Calculated properties

Within r²SCAN, a Ga atom (bonded to 4 O; 3.75 Å from the defect) at interstitial H (charge +1; as a hydroxyl; nearest metals Zn at 2.4 Å, In at 2.5 Å, Zn at 2.6 Å, Ga at 3.3 Å and Ga at 3.7 Å) in amorphous InGaZnO4 with a low mass density of 4.75 g cm⁻³ (remark: such values missed their lab check; a learned potential made the glass) is found to have a ⁷¹Ga quadrupole coupling constant (C_Q) of 13.3 MHz and a η (EFG) of 0.36.
Within CCSD(T)//ωB97X-D3(BJ), the Cl⁻ + SbCl2(OH2)⁺ ion-pair channel of gas-phase SbCl3(OH2) under electron impact (remark: not checked against measurements) is found to have a 0 K thermochemical limit for the reaction of 7.00 eV.